DFT results

DFT-r2SCAN predicts that Ti1 V1 Zn6 [P6̄m2, #187] has a Fermi-level DOS projected onto Ti 3d orbitals (per eV per Ti atom) of 1.40, a Fermi-level DOS projected onto V 3d orbitals (per eV per V atom) of 1.29 and a Fermi-level DOS projected onto Zn 3d orbitals (per eV per Zn atom) of 0.014.
DFT-r2SCAN gives Sn2AsP [R-3m] a Fermi-level DOS projected onto Sn 5s orbitals (per eV per Sn atom) of 0.14, a Fermi-level DOS projected onto Sn 5p orbitals (per eV per Sn atom) of 0.19, a Fermi-level DOS projected onto As 4s orbitals (per eV per As atom) of 0.023, a Fermi-level DOS projected onto As 4p orbitals (per eV per As atom) of 0.26 and a Fermi-level DOS projected onto P 3p orbitals (per eV per P atom) of 0.24.
DFT-r2SCAN gives Fe3 Ti2 Zr1 [P4/mmm, #123] a Fermi-level DOS projected onto Zr 4d orbitals (per eV per Zr atom) of 0.41, a Fermi-level DOS projected onto Ti 3d orbitals (per eV per Ti atom) of 0.48 and a Fermi-level DOS projected onto Fe 3d orbitals (per eV per Fe atom) of 0.80.
DFT-r2SCAN predicts that Co1 P1 Ti2 [P2₁/m, #11] has a Fermi-level DOS projected onto Ti 3d orbitals (per eV per Ti atom) of 0.85, a Fermi-level DOS projected onto Co 3d orbitals (per eV per Co atom) of 0.67 and a Fermi-level DOS projected onto P 3p orbitals (per eV per P atom) of 0.14.
DFT-r2SCAN gives C4 Rh1 Ti6 [Cmcm, #63] a Fermi-level DOS projected onto Ti 3d orbitals (per eV per Ti atom) of 0.43, a Fermi-level DOS projected onto Rh 4d orbitals (per eV per Rh atom) of 0.19 and a Fermi-level DOS projected onto C 2p orbitals (per eV per C atom) of 0.064.
DFT-r2SCAN predicts that Bi1 Mg2 Pd1 [Pmma, #51] has a Fermi-level DOS projected onto Pd 4d orbitals (per eV per Pd atom) of 0.14, a Fermi-level DOS projected onto Bi 6s orbitals (per eV per Bi atom) of 0.023 and a Fermi-level DOS projected onto Bi 6p orbitals (per eV per Bi atom) of 0.60.
DFT-r2SCAN predicts that Mg4Pt15Al [P4/mmm] has a Fermi-level DOS projected onto Pt 5d orbitals (per eV per Pt atom) of 0.88 and a Fermi-level DOS projected onto Al 3p orbitals (per eV per Al atom) of 0.13.
DFT-r2SCAN predicts that Ag2 O8 Pd3 [C2/m, #12] has a Fermi-level DOS projected onto Ag 4d orbitals (per eV per Ag atom) of 0.56, a Fermi-level DOS projected onto Pd 4d orbitals (per eV per Pd atom) of 0.27 and a Fermi-level DOS projected onto O 2p orbitals (per eV per O atom) of 0.35.